r2SCAN ΔSCF run on amorphous In-Zn oxide (In:Zn = 2:1), Zn atom (neighbours O at 1.97, 2.00 and 2.03 Å; H at 1.62 Å; nearest metal Zn at 2.70 Å; 1.62 Å from the defect) at an O vacancy holding one H (charge -1; as H on metal; the missing O was bonded to 2 In and 2 Zn; nearest metals Zn at 2.1 Å, Zn at 2.2 Å, In at 2.5 Å, In at 2.5 Å and In at 3.2 Å) (remark: not checked against measurements; a learned potential made the glass; the structure isn't a minimum in HSE06; it may ionize in a larger cell; metals trap two of the electrons, and in HSE06 such forms are almost never as stable as charge +1; includes a lasting rearrangement of the glass; without the cell's charged background, about 0.2 eV higher per unit of positive charge) finished: Zn 2p core-level binding energy shift relative to the Zn average in the defect-free film = 0.40 eV
HSE06 ΔSCF on r2SCAN geometries run on amorphous Ga-Zn mixed oxide with a molar Ga-to-Zn ratio of 1:1, Zn atom (with a share of the trapped electrons; neighbours O at 1.99, 2.02 and 2.02 Å; nearest metal Ga at 2.62 Å; 1.97 Å from the defect) at an O vacancy with one H 2.2 Å away (charge -1; as H on metal; the missing O was bonded to 1 Ga and 3 Zn; the metals nearest to the vacant site are Ga at 1.5 Å, Zn at 1.7 Å, Zn at 1.8 Å, Zn at 2.0 Å and Ga at 3.3 Å) (remark: not checked against measurements; a learned potential made the glass; metals trap two of the electrons; without the cell's charged background, about 0.2 eV higher per unit of positive charge) finished: Zn 2p core-level binding energy shift relative to the Zn average in the defect-free film = 0.29 eV